Computed values

Compound; Space group; System; Method; Remark; Result
ordered Ga0.5Al0.5P0.5As0.5; No. 156; -1.5% (0001) biaxial strain; GW (G0W0@PBE); -; calculated minimum direct band gap 1.916 eV
Ni3Ag6Sn2Bi; P3m1; on the lattice of Ni3Cu6Sn2Bi; HSE; -; density of electronic states g(E) within roughly 0.4 eV on either side of the Fermi level 0.254 states/eV per atom
ordered LaAu2ZnAl0.5Ga0.5; No. 21; -; HSEsol; doubtful: the k-mesh, or the interpolation on it, may be too coarse; density of electronic states g(E) within roughly 0.2 eV on either side of the Fermi level 0.515 states/eV per atom
FeCo2Rh; I-4m2; -; HSE; -; calculated band gap 0.00 eV